Computed values

According to r2SCAN, Hf2GeC (No. 123) (remark: doubtful: the cell and its end members may not have kept one structure) has an excess enthalpy over a mechanical mixture of Fm-3m HfC and Fm-3m HfGe of 479.0 meV per atom.